Simulation summary

formula	space group	system	functional	result
Hf₂TiSe₃Te₃	P3m1, No. 156	under an applied pressure of 2 GPa	r2SCAN+D3(BJ)	lowest Γ-point phonon frequency excluding acoustic modes (imaginary reported as negative) 23.63 1/cm
Pb₂ZnO₂Cl₂	C2/m, No. 12	-	rVV10+U	volume per atom 20.6 Å^3/atom